## GaN (gallium(III) nitride), sulfur-hydrogen pair (S_N–H_i), charge-state-specific ground-state geometry
HSE06 results
remark: the pair may not be bound; not checked against measurements
CTL (+2/0) referenced to the valence band edge, cell volume changed hydrostatically by -1.5%: 2.177 eV
CTL (+2/0) referenced to the valence band edge, cell volume changed hydrostatically by +1.5%: 2.196 eV
thermodynamic transition level ε(+2/0) relative to the valence band maximum under -2% biaxial strain in the (001) plane: 2.104 eV
thermodynamic transition level ε(+2/0) relative to the valence band maximum under +2% biaxial strain in the (001) plane: 2.131 eV
(+2/0) charge transition level above the VBM at -1% strain under uniaxial stress along [100], most favorable defect orientation: 2.143 eV
(+2/0) charge transition level above the VBM at +1% strain under uniaxial stress along [100], most favorable defect orientation: 2.179 eV

## hexagonal boron nitride, magnesium-nitrogen pair (MgB–NB), at the measured lattice, charge +2, spin 1/2, about C1 symmetry, nucleus: N with 3 B at 1.43 to 1.45 Å, 2.4 Å from the atom with the most spin
PBEsol on HSE06 geometries results
a_iso(¹⁴N): 5.65 MHz
¹⁴N anisotropic hyperfine constant b (A∥ = a + 2b): 2.63 MHz
e²Qq/h (¹⁴N): 0.35 MHz
atomic spin population (Voronoi partitioning): 0.045 electrons

## aqueous-phase [Ru(C3H4N2)2(OH)(H2O)3]2+, octahedral, doublet, ligand bound by 2 ring N, protonated at ring N ×2; ligand, in any protonation state: imidazole
ωB97M-V/SMD//B3LYP-D4 with no outer waters results
lowest Wiberg bond order from Ru to the ligand's ring N: 0.48
highest Wiberg bond order from Ru to the ligand's ring N: 0.50
Wiberg bond order of the Ru–hydroxide bond: 0.77
minimum ruthenium–water Wiberg bond index: 0.25
WBI_max(Ru–OH₂): 0.27

## β-Si3N4(0001) with NH2 and NH coverages of 6.0 and 6.0 nm⁻², band of the Si-N stretch of NH2 bonded to Si (mixed with the motion of the slab's own bonds; the higher in wavenumber of 2 such; 3 modes per cell) at the reacting site after the step Ru(dmbd)(CO)3 → Ru(dmbd)(CO)2* + CO (dmbd = 2,3-dimethylbutadiene), A_cell = 1.5 nm²
r2SCAN+rVV10 results
remark: the product may have lower forms
average bond length for the stretching mode: 1.711 Å
Cartesian interatomic force constant along the bond: 22.2 eV/Å²
weight of the assigned motion in the band: 66 %

## amorphous Ta3N5, reaction Ta-N + H2 → Ta-H + H-N of one molecule with one Ta-N bond, at one 2.2 Å bond picked for a low transition state and for a low product, with the attacked Ta bonded to 6 N, and the leaving N to 3 Ta at angles of 94° and 172° to the bond
r2SCAN+rVV10 results
remark: a learned potential made the glass
ZPVE contribution to the reactant-complex energy (w.r.t. the infinitely separated molecule and glass): 0.15 eV

## amorphous LaAlO3, one H2O molecule, at one cell's lowest site, centred 2.27 Å from the nearest atom of the undisturbed glass, closest contact H to O 1.53 Å, at rest
r2SCAN+rVV10 results
remark: a learned potential made the glass; for the intact gas, which may also react with the glass
harmonic vibrational frequency of the guest's 7th highest mode with the glass atoms frozen: 400 1/cm
harmonic vibrational frequency of the guest's 8th highest mode with the glass atoms frozen: 280 1/cm
harmonic vibrational frequency of the guest's 9th highest mode with the glass atoms frozen: 220 1/cm

## interstitial hydrogen in amorphous indium tin oxide (In:Sn = 1:1), q = -1, H–Sn = 1.92 Å, H–In = 1.98 Å, nearest O at 2.45 Å from H
r²SCAN results
remark: a learned potential made the glass; this method's wavenumbers just missed their lab check
highest H vibrational frequency in the harmonic approximation: 1379 1/cm
QB(H): -0.47 e

## AlN(0001), with NH2 on three in four of the top Al atoms and NH3 on the rest, after adsorbing 1.0 HCl per nm², 1.00 nm² cell
HSE06//r2SCAN+rVV10 results
remark: a rebuilt layer, which a real surface needn't reach; the polar slab has an unscreened field
vacuum-referenced VBM of the slab's upper half: -6.35 eV
LUMO level of the upper half of the slab relative to vacuum: -1.22 eV

## monolayer MoS2 with top-side S vacancies at one per 16 top S sites, etch step SF4(g) → F (on 3 Mo) + SF3 (near the surface, with no covalent bond to it) (SF4 breaking its S-F bond), 1.40 nm² slab model
HSE06-D3(BJ)//r2SCAN+rVV10 results
remark: not checked against measurements; the path was followed in a higher electronic state
E_act (adsorbed reactants → TS): 0.80 eV
ΔE‡ measured from the separated reactants: 0.42 eV
overall energy barrier (largest rise from any state to a later one): 0.80 eV

## a-In–Ga–Zn–O with cation ratio In:Ga:Zn = 2:3:1, O atom (bonded to 2 In, 1 Ga and 1 Zn; to 1 In, 1 Ga and 1 Zn without the defect; 2.62 Å from the defect) at interstitial H (charge -1; as H on metal; nearest metals In at 1.9 Å, In at 2.0 Å, Ga at 3.0 Å, Ga at 3.2 Å and In at 3.4 Å)
r²SCAN results
remark: not checked against measurements; a learned potential made the glass; the structure isn't a minimum in HSE06; usually not the lowest form at this charge; without the cell's charged background, about 0.2 eV higher per unit of positive charge; with the core hole its sign may differ
O 1s binding energy shift without final-state effects, relative to the O average in the defect-free film: 0.31 eV
O 1s BE shift (initial state only, same atom, defective minus pristine): 0.14 eV

## a-In–Ga–Zn–O with cation ratio In:Ga:Zn = 1:4:1, O atom (bonded to 2 Ga and 1 Zn; 3.23 Å from the defect) at an O vacancy (charge +2; the missing O was bonded to 2 Ga and 1 Zn; nearest metals Ga at 2.3 Å, Zn at 2.4 Å, Ga at 2.6 Å, Ga at 3.5 Å and Ga at 3.6 Å)
r²SCAN results
remark: not checked against measurements; a learned potential made the glass; without the cell's charged background, about 0.2 eV higher per unit of positive charge; with the core hole its sign may differ
O 1s binding energy shift without final-state effects, relative to the O average in the defect-free film: -0.30 eV
O 1s BE shift (initial state only, same atom, defective minus pristine): 0.09 eV

## P-doped γ-InSe (space group R3m), 2% P on the Se sublattice, 3.4×10²⁰ cm⁻³, bulk, neutral dopants in a periodic supercell, site with 3 In neighbors below the layer midplane (along z), pristine r2SCAN+rVV10 lattice constants, 3m site symmetry, SOC neglected
LAK on r2SCAN+rVV10 geometries results
remark: the same calculation in HSE06 missed its lab check; another form is close in energy, and other methods may prefer it
calculated Δ(EC − EV) on doping for the host-like band edges: -0.058 eV

## CH3OH* → CH3* + OH* on Ir(111) precovered with 9.7 O atoms/nm², lateral cell area: 1.03 nm²
harmonic transition-state theory on RPBE//rev-vdW-DF2 results
remark: the barrier may be too high, as the path starts above the reactants' lowest state; the layer rearranges into a higher form than its reference, and a lower one may exist; the search may have missed a lower arrangement of the layer
log10(sr) at 300 °C, with sr the reactive sticking coefficient without blocking by the layer: -25.9

## N_O near the a-HfO2/a-InGa3Zn2O8 interface, 0.6 angstroms inside the InGa3Zn2O8 (amorphous) from interface 1
HSE06 results
remark: one site in one model; one charge is only metastable; the glass itself may hold the carrier; includes a wider rearrangement of the stack; this method missed its lab check
+1/0 CTL referenced to the VBM of amorphous InGa3Zn2O8: 3.09 eV

## reaction Rh(acac)(cod)* → Rh(CH3C(O)CHC(CH2)O)(cod)* + H* on Rh(211) precovered with 7.9 O per nm², 1.78 nm² cell, acac: acetylacetonate, cod: 1,5-cyclooctadiene
optB88-vdW//rev-vdW-DF2 results
remark: the same calculation in rev-vdW-DF2 missed its lab check on clean surfaces' barriers
transition-state energy referenced to the vapor-phase reactant: -0.54 eV

## an O vacancy with added F near the interface of Al2O3 on In-terminated InP(001), 0.1 Å into the amorphous Al2O3 from interface 1, the upper cation-terminated (001) face of InP against Al2O3
r²SCAN results
remark: one site in one model; includes a wider rearrangement of the stack; not checked against measurements
passivation energy ΔE_pass w.r.t. molecular F2 at EF − E_VBM = Eg/2 in InP (< 0 if exothermic): -5.76 eV
HF-based passivation reaction energy with 1/2 H2 by-product (negative if exothermic), Fermi energy at mid-gap of InP: -2.94 eV

## rutile SnO2 (P42/mnm), Mg on Sn's site, net spin 3 μB at charge +1 and 2 μB at charge 0
HISS results
remark: the same atoms are lower as another defect; the spin is unsure; such values missed their lab check
vertical PL energy, conduction band electron captured by the defect at q = +1: 1.58 eV
vertical absorption energy for exciting a valence band electron to the defect at charge +1: 2.47 eV

## Si dangling bond (backed by three Si) with B in place of the Si near the interface of nitrided SiO2 on Si(001), 1.4 angstroms inside the silicon from interface 1
r²SCAN results
remark: one site in one model; the same calculation in HSE06 missed its lab check
0/-1 CTL with respect to the VBM of Si: 0.63 eV

## rearranged form of amorphous Al2O3 with F, then modified (O replaced by 2 F: 1.8 per nm²), recoil ejection of AlF from the surface, centre-of-mass kick of 13.15 eV on AlF along the outward normal, anchored by 1 Al-O and 3 Al-F bonds, Al 1.46 Å under the highest atom, 1.11 nm² cell, 0 K, one trajectory, fragment defined as the kicked atoms plus attached ligands, excluding any that came off
r2SCAN molecular dynamics results
remark: a learned potential made the glass
restoring force acting on the outgoing fragment, t = 100.76 fs: -0.73 eV/Å
restoring force acting on the outgoing fragment, t = 121.87 fs: 0.97 eV/Å

## GaP (gallium(III) phosphide), nitrogen-zinc pair (NP–ZnGa), charge -1, C3v symmetry, local vibrational mode: the 2nd highest of 2
r²SCAN results
fractional contribution of the defect's nitrogen atom to the kinetic energy of the mode: 0.84
angle of the mode eigenvector to a ⟨111⟩ axis at the defect's nitrogen atom: 0 deg

## rutile cell of 16 TiO2 formula units in which 1 Ga and 1 V occupy Ti sites, lowest-energy configuration in the search, zero-stress geometry, symmetry Cm, a ≤ b along the parent rutile axes
LDA results
remark: not checked against measurements; the cell is polar, so this may be a frozen ferroelectric's response; undoped rutile TiO2 comes out much too soft; includes local shifts around the defects
formal-charge ionic polarization: 7.6 μC/cm2

## orthorhombic antipolar ZrO2 (space group No. 61, Pbca) containing gadolinium on 12.5% of its cation sites and charge-balancing oxygen vacancies on 3.12% of its O sites, coherent with the (111) plane of the polar phase at 0% biaxial strain, in its own most stable orientation, one SQS supercell (Zr28Gd4O62)
LDA results
remark: not checked against measurements
short lattice constant of the pseudocubic cell: 5.055 Å
intermediate axis length of the pseudocubic unit cell: 5.115 Å
longest pseudocubic lattice parameter: 5.195 Å

## amorphous In-Ga-Zn oxide (In:Ga:Zn = 5:1:6), O atom (bonded to 4 In; 3.09 Å from the defect) at an O vacancy holding one H (charge +1; as H on metal; the missing O was bonded to 2 In and 2 Zn; nearest metals Zn at 1.7 Å, In at 2.0 Å, In at 2.6 Å, Zn at 2.8 Å and Zn at 3.0 Å)
LAK on r2SCAN geometries results
remark: such values missed their lab check; a learned potential made the glass; the sign means little, as η is near 1
¹⁷O quadrupolar coupling constant C_Q: -1.78 MHz

## SiHF2* → SiHF* + F* on the Si-terminated Mo5Si3(110) surface
rev-vdW-DF2 results
d(Si–F) at the transition state for the bond being cleaved: 2.07 Å
ν_imag of the transition state (magnitude, slab frozen): 76 1/cm
net adsorbate charge at the transition state from Bader analysis: -0.63 e
ZPE(TS) − ZPE(reactant state): -0.03 eV